Simulation summary

According to PBEsol on HSE06 geometries, N on O's site next to Si on Al's site in theta-Al2O3 (space group C2/m) (charge +1, spin 1/2, on the Al site with 4 O at a mean 1.77 Å and the O site with 3 Al at a mean 1.79 Å, about C1 symmetry, nucleus: Al with 5 O at 1.87 to 2.00 Å and 1 N at 1.97 Å, 1.97 Å from the atom with the most spin) (remark: the isotropic part lacks core polarization) has an isotropic ²⁷Al hyperfine coupling a of -20.2 MHz and an axial ²⁷Al hyperfine coupling b (A∥ = a + 2b) of 0.66 MHz.
According to r2SCAN on HSE06 geometries, the Sc_Al-V_N complex in aluminium nitride (charge -1, spin 1, about Cs symmetry, nucleus: Al with 3 N at 1.92 to 1.94 Å, 2.87 Å from the atom with the most spin, mean of 2 alike) (remark: the isotropic part lacks core polarization) has an isotropic ²⁷Al hyperfine coupling a of 131 MHz and an axial ²⁷Al hyperfine coupling b (A∥ = a + 2b) of 8.99 MHz.